First-principles data

When the (100) surface of C1 Hf2 N1 in P4/nmm (6.4 Å thick) is calculated with PBEsol, the surface energy is 3.56 J/m2.

When the (110) surface of TiRhAs in F-43m (6.2 Å film) is calculated with SCAN+rVV10 (remark: doubtful: it includes the strain energy of another functional's geometry), the surface energy is 2.12 J/m2.

When the (010) surface of Bi3AsS3 in P21/m (10.3 Å film) is calculated with HSE06, the surface energy is 0.45 J/m2.

When the (100) surface of Sn1 Ta2 in I4/mmm (8.8 Å thick) is calculated with PBEsol, the surface energy is 2.36 J/m2.